Computed values

Calculations on Mg3NiMo4N8 (space group P63/mmc) with r²SCAN yield a volume per atom of 9.6 Å^3/atom.

With r2SCAN+rVV10, we obtain for Zn4As2Se (space group P42/nmc, No. 137) a volume per atom of 20.6 Å^3/atom.